Computed values

Calculations on Rb2NaInF6 (space group I4/m) (+1.2% biaxial strain in the (110) plane) with HSE06 yield a calculated bandgap of 7.68 eV.
Calculations on Ti2Ta4N3 (space group Cm) with r2SCAN yield a λ of 0.288 and an electronic mean free path ℓ at room temperature of 7.403 nm.
With r2SCAN, we obtain for Al3PAsSb (space group P3m1) a V/N of 24.1 Å^3/atom.
With AM05, we obtain for CaPbWO6 (space group P312) a one-third of the trace of the high-frequency dielectric tensor of 5.410, a static refractive index n(0) averaged over directions of 2.326 and a birefringence n_∥ − n_⊥ relative to the optic axis of -0.633.
Calculations on NiCo3GeSi3 (space group R3) with PET-OMat-S (machine-learned potential) (remark: without LO-TO splitting) yield a highest Γ-point phonon frequency of 406 cm-1.
With PBEsol, we obtain for AgAl5 (space group C2/m) a lowest zone-center optical phonon frequency (negative if imaginary) of 94.04 cm-1, a λ of 0.492 and an electronic mean free path ℓ at room temperature of 11.74 nm.
Calculations on MnTa2O6 (space group C2/m) (on the lattice of MnV2O6) with r2SCAN+rVV10 yield a maximum site-projected spin moment of 4.189 μB.
Calculations on Sc2Pt4Cu2B (space group I4/mmm) with SevenNet-0 (machine-learned potential) (remark: doubtful: the cell is unstable against strain in DFT) yield a compression modulus of 169 GPa.
With PET-MAD-S 1.6 (machine-learned potential), we obtain for Sc2N (space group P63mc) (+1.2% biaxial strain in the (11-20) plane) a strain energy of 3.001 meV atom⁻¹ and an average in-plane stress (tensile positive) of 2.554 GPa.
With HSE06, we obtain for NiAlAs (space group F-43m) (remark: without LO-TO splitting) a highest Γ-point phonon frequency of 276 cm-1.
With HSE06, we obtain for Na2TlNbO4 (space group I-42m) a calculated bandgap of 4.56 eV.
With r2SCAN, we obtain for LuGaSe2 (space group R-3m) a calculated E_g^dir of 1.648 eV.
With PBEsol, we obtain for Zr2P2O (space group C2/m) (-2% biaxial strain in the (100) plane) (remark: without LO-TO splitting) a highest Γ-point phonon frequency of 599 cm-1.
Calculations on Li2ZnGeTe4 (space group I-4) with PET-OMat-S (machine-learned potential) (remark: without LO-TO splitting) yield a highest Γ-point phonon frequency of 319 cm-1.
Calculations on DyMn2O6 (space group P-31m) with PBEsol (remark: not the ground state) yield a V/N of 10.9 Å^3/atom.
Calculations on GeSi5C5Sn (space group P3m1) with TM yield a calculated bandgap of 0.00 eV.